Calculated properties

The reaction O-H* + HfCl4 → O-HfCl3* + HCl at a full inhibitor layer of acetylacetone (enol) (bound by Hacac + OH* → C5H7O2* + H2O; 3.6 per nm²) on amorphous Al2O3 with 7.2 OH per 100 Å² of surface (1.11 nm² surface unit cell, gas-phase pressure of 10 Pa) was studied in transition-state theory on r²SCAN+rVV10 (remark: not checked against measurements; one patch of a glass that a learned potential made; the slab has a lower form; with estimated vibrations), where its common logarithm of the net per-site reaction rate in s⁻¹ at 150 °C, competition from other reactions ignored equals -14.0, its common logarithm of the net per-site reaction rate in s⁻¹ at 250 °C, competition from other reactions ignored equals -8.8 and its common logarithm of the net per-site reaction rate in s⁻¹ at 350 °C, competition from other reactions ignored equals -6.1.
An O atom (neighbours Ga at 1.81 Å (which has 4 O), Ga at 1.99 Å (5 O), In at 2.10 Å (6 O)) in amorphous oxide of In and Ga in the atomic ratio 3:1 (pristine structure from quench run 2) was studied in r2SCAN meta-GGA (remark: not checked against measurements; a learned potential made the glass), where its O 1s binding energy shift in the initial-state approximation, relative to the O mean in the pristine film equals 0.01 eV.
the process MnH(g) + e⁻ → Mn(g) + H⁺(g) + 2e⁻ was studied in CCSD(T)//ωB97X-D3(BJ) (remark: not checked against measurements; a ground state's spin is unsure), where its thermochemical onset at 0 K equals 15.17 eV.
aqueous [Pt(NH3)3(H2O)]²⁺ (square planar, singlet) was studied in B3LYP-D4/C-PCM with no outer waters, where its shortest bond length from Pt to ammonia equals 2.032 Å, its longest bond length from Pt to ammonia equals 2.068 Å and its Pt–OH₂ distance equals 2.091 Å.
Within r²SCAN on HSE06 geometries, the V_Si–V_O center in sinoite (N2OSi2) (spin-1 center in the 0 charge state, symmetry close to C1) (remark: the ground state is unsure) is found to have a summed spin population Σρ(N) of 1.93 electrons, a summed spin population Σρ(O) of 0.02 electrons and a summed spin population Σρ(Si) of 0.05 electrons.
Within r²SCAN+rVV10, the reaction H(g) → H(surface) on initially bare NiAl(110), after adsorbing 4.3 H per nm² (0.92 nm² cell) (remark: this method missed its lab check) is found to have an integral reaction energy at this coverage, averaged from zero coverage of -2.78 eV.
The Cr_Ge defect in α-Ge (lowest formation energy configuration for each q) was studied in HSE06 hybrid DFT, where its lowest principal value of the elastic dipole tensor for q = -1, E_F = E_VBM (positive = expansive) equals -1.4 eV, its intermediate principal double-force moment of the defect (elastic dipole, positive = expansive), charge -1, Fermi level at the top of the valence band equals -0.5 eV and its largest principal value of the elastic dipole tensor in charge state -1 with the Fermi level at the VBM (positive for lattice expansion) equals 7.8 eV.
wurtzite AlN:Sc with 50% cation substitution and Sc columns running along the c axis (fully relaxed Al24Sc24N48 supercell) was studied in r²SCAN+rVV10, where its density equals 3.456 g/cm^3, its effective IR-active phonon frequency for E ⊥ c equals 596 cm^-1 and its effective polar phonon frequency parallel to c equals 418 cm^-1.
Within B2GP-PLYP-D3(BJ)//ωB97X-D3(BJ), the gas-phase dissociation Mo(iPrCp)H → Mo(iPrCp) + H (remark: not checked against measurements; a ground state's spin is unsure) is found to have a bond cleavage energy at 0 K of 3.25 eV.
the unimolecular decomposition NiCl(NH2)⁻ → Cl⁻ + Ni(NH2) in vacuum was studied in ωB97M-V//ωB97X-D3(BJ) (remark: not checked against measurements), where its ΔE_diss(0 K) equals 2.64 eV.
Within optB88-vdW//rev-vdW-DF2, CH3O* → HCHO* + H* on the Si-terminated Mo3Si(110) surface (remark: the same calculation in rev-vdW-DF2 missed its lab check) is found to have an E_a from the adsorbed reactant of 1.25 eV.
a vacuum-separated ZrO2 (101) slab containing 8 cation planes and constructed from the non-centrosymmetric orthorhombic structure (space group Pca2_1) (polar along c, each face carrying 1 H2O per 37 Å² cell, with 1 H⁺ fewer on the positive face and 1 more on the negative face) was studied in r²SCAN+rVV10 (remark: not checked against measurements), where its average bond length in cation layer 7 from the positive polar surface equals 2.153 Å and its average bond length in cation layer 8 from the positive polar surface equals 2.105 Å.
the hcp Ru(0001) / 2.4 O atoms per nm² / CsCl-type NiAl(110) junction (bottom-up layer order, 13:7 surface-cell ratio, up to 1.1% applied strain, close-packed rows parallel) was studied in LAK + Landauer transport (remark: the same calculation in r2SCAN missed its lab check on sharp joins of pure metals; an idealized interface; a lower structure may exist), where its specific resistance equals 1.36 fΩ m², its 1 − T̄ for electrons incident from the lower Ru (T̄ = mean transmission probability) equals 72.5 %, its average electron reflection probability on incidence from the upper NiAl equals 54.4 % and its ballistic Landauer conductance per unit area equals 0.4667 ×10¹⁵ S/m².
silicon ingress at the (111) face of iridium (1.7 Si atoms/nm², from its most stable site on the surface to that 2.15 to 4.3 Å deep) was studied in rev-vdW-DF2 (remark: not checked against measurements; the saddle leads to a state with a displaced host atom), where its attempt frequency at 300 °C equals 2.2e+12 s⁻¹.
Within r²SCAN-D4//PBE0-D3(BJ), the gas-phase reaction Co(acac)2 + H2 → CoH(acac) + Hacac (acac: acetylacetonato) (remark: not checked against measurements; the saddle lies below the separated products; oxidative addition wasn't searched) is found to have a single-step enthalpy of the transition state relative to separated reactants at 298 K of 114.5 kJ/mol.
the gas-phase ion-pair formation e⁻ + MeCp → C5H4⁻ (SMILES [C]1C=CC=C1) + CH3⁺ + e⁻ (parent molecule: methylcyclopentadienyl radical) was studied in ωB97M-V//ωB97X-D3(BJ) (remark: not checked against measurements), where its thermochemical onset at 0 K equals 12.57 eV.
SiF4 adsorbed on the NiSi (010) facet terminated by nickel and silicon (b axis shortest, c axis longest) was studied in detailed balance with unit sticking on rev-vdW-DF2 (remark: this method missed its lab check on binding energies), where its log10 of the desorption rate constant in s⁻¹ at 200 °C equals 13.2, its log10 of the desorption rate constant in s⁻¹ at 300 °C equals 13.4 and its log10 of the desorption rate constant in s⁻¹ at 400 °C equals 13.5.
One O atom captured by the N monovacancy in AlN2Ti in #141 (O next to 3 Al and 3 Ti, including the vacancy's formation, O taken from H2O with release of H2, removed N referred to the pure element) was studied in r2SCAN meta-GGA (remark: not checked against measurements), where its solution energy E_sol excluding zero-point energy equals 0.76 eV and its ZPE-corrected solution energy equals 0.54 eV.
Within RPBE//rev-vdW-DF2, the reaction CH3* → CH2* + H* on Ru(0001) is found to have an E_a from the adsorbed reactant of 0.48 eV.
Within r²SCAN+rVV10, HfF4 adsorbed on bare monoclinic WO3(001) (coverage 0.92 per nm², intact) (remark: partly dissociated, with a bond stretched by over 18%) is found to have a shortest Hf_ads–O_surf bond distance of 2.18 Å, a shortest F_ads–W_surf bond distance of 2.09 Å and a maximum change in Hf–F bond length upon adsorption of 0.348 Å.
Within r²SCAN+rVV10, Pca2₁ Hf0.5Zr0.5O2 with In on 12.5% and Ta on 12.5% of the cation sites (zero stress, one Hf12Zr12In4Ta4O64 special quasirandom structure (SQS)) is found to have a mean Bader net atomic charge on indium of 2.03 e, a mean Bader net atomic charge on hafnium of 2.73 e, a mean Bader net atomic charge on zirconium of 2.69 e, a mean Bader net atomic charge on tantalum of 3.04 e and a mean Bader net atomic charge on oxygen of -1.33 e.
gaseous SiF3(hfac) (name: trifluoro(hexafluoroacetylacetonato)silane) was studied in binary-encounter-Bethe (BEB) theory on Hartree-Fock orbitals with an ωB97M-V threshold (remark: not checked against measurements), where its total electron ionization (EI) cross-section maximum equals 18.8 Å² and its electron ionization (EI) cross-section peak energy equals 118 eV.
Within HSE06 hybrid DFT, C on N's site in beta-Si3N4 in P63/m (charge 0, spin 1/2, on the N site with 3 Si at a mean 1.73 Å, about C3h symmetry, nucleus: Si with 4 N at 1.73 Å, 4.32 Å from the atom with the most spin, mean of 6 alike) (remark: the isotropic part lacks core polarization) is found to have a smallest-magnitude principal value of the ²⁹Si hyperfine tensor of -0.58 MHz, a ²⁹Si A-tensor principal component of second-largest magnitude of -0.69 MHz and a ²⁹Si A-tensor eigenvalue of greatest magnitude of -1.53 MHz.
an SnS-type monolayer of SnSe (at +4% strain along the zigzag axis with the other axis held, uniform polarization reversal at fixed lattice) was studied in HSE06 on r²SCAN+rVV10 geometries (remark: not checked against measurements; not at this method's own saddle), where its barrier to polarisation reversal equals 41.58 meV per 4-atom cell.
Within rev-vdW-DF2, an ordered monolayer of the phosphonic acid C12H27O3P (R-PO(OH)2 → RPO3* + H2, R = dodecyl) on bare Ta(110) (3.72 molecules per nm², 2 per cell) (remark: this kind of calculation missed its lab check; such changes were mostly too negative) is found to have an overlayer-induced change in work function ΔW of -2.43 eV.
Within PBEsol + transition-state theory with r²SCAN vibrations, Ni2Si in Pnma (stoichiometric crystal) (remark: the same calculation in r2SCAN missed its lab check on diffusion in compounds; a lower path may exist) is found to have an E_a of the net-transport (non-tracer) diffusivity of Si along b at 300 °C of 3.06 eV, a log10 D_Si (cm²/s) at 100 °C, ∥ b, net transport, not tracer of -43.2, a log10 D_Si (cm²/s) at 300 °C, ∥ b, net transport, not tracer of -28.8 and a log10 D_Si (cm²/s) at 400 °C, ∥ b, net transport, not tracer of -24.8.
Within PBEsol on r²SCAN+rVV10 geometries, a freestanding HfO2 membrane with (110) faces and 6 cation layers, derived from the tetragonal P42/nmc polymorph (Miller indices referred to a 3.6 × 3.6 × 5.2 Å cell, under +3% biaxial strain, clean surfaces, symmetry-constrained) (remark: not checked against measurements) is found to have an excess energy of the equally strained parent bulk over the zero-strain bulk monoclinic polymorph (P21/c) of 209.5 meV per cation.
a Ge dangling bond (backed by three O) near the interface of GeO2 on Ge(001) (3.7 Å into the amorphous GeO2 from interface 2, total charge 0, reaction: Ge-H + H2O → Ge-OH + H2) was studied in HISS (remark: one path at one site in one model; the products have a lower arrangement; not checked against measurements), where its E_FS relative to isolated neutral passivated site + H2O(g) equals 0.23 eV.
Within binary-encounter-Bethe (BEB) theory on Hartree-Fock orbitals with an ωB97M-V threshold, gaseous SeO2Cl2 (name: dichlorodioxoselenium) (remark: not checked against measurements) is found to have a total electron-impact ionization cross section Q_ion(15 eV) of 0.711 Å², a total electron-impact ionization cross section Q_ion(20 eV) of 2.92 Å², a total electron-impact ionization cross section Q_ion(30 eV) of 6.53 Å², a total electron-impact ionization cross section Q_ion(50 eV) of 9.91 Å², a total electron-impact ionization cross section Q_ion(70 eV) of 10.9 Å² and a total electron-impact ionization cross section Q_ion(100 eV) of 10.9 Å².
Within r²SCAN on r²SCAN+rVV10 geometries, an I atom (bonded to Hf; one of 4 alike) of intact adsorbed HfI4 on α-cristobalite SiO2(101) with 4.9 single silanols per nm² (coverage 0.61 per nm²) is found to have an I Bader charge (ground state) of -0.46 e, a Bader charge on I in the core-hole state, including the charge of the hole of 0.16 e, a change in adsorbate Bader electron population from the ground state to the core-hole state (overestimates electron transfer) of 0.07 and a peak-to-peak variation of the initial-state iodine 3d5/2 shift among like atoms of 0.43 eV.
Within harmonic transition-state theory on optB88-vdW//rev-vdW-DF2, the reaction Ti(C6H6)2* → Ti(cyclo[CCHCHCHCHCH])(C6H6)* + H* on Si-terminated C54-TiSi2(111) (remark: the same calculation in rev-vdW-DF2 missed its lab check on barriers) is found to have a log10 of the rate constant of the forward reaction in s⁻¹ at 200 °C of 6.5, a log10 of the rate constant of the forward reaction in s⁻¹ at 300 °C of 7.5, a log10 of the rate constant of the forward reaction in s⁻¹ at 400 °C of 8.3, a lg(k_rev/s⁻¹) at 300 °C, site-normalised, unit coverages of 2.2 and a log₁₀ of the surface reaction probability per collision from the gas phase at 300 °C of -0.5.
The reaction Si-H + HF → Si-F + H2 of one molecule with one Si-H bond in Si52N56H16 model of Si-rich a-SiN:H with 13% hydrogen content (for one typical Si–H bond of length 1.47 Å, with Si bound to 1 H and 3 N and the departing H bound to 1 Si) was studied in r²SCAN on r²SCAN+rVV10 geometries (remark: the same calculation in r2SCAN+rVV10 missed its lab check on reaction energies; the glass is a bond-switching model), where its E(reacted glass) + E(gas-phase by-product) − E(pristine glass) − E(gas-phase reactant) equals -1.36 eV.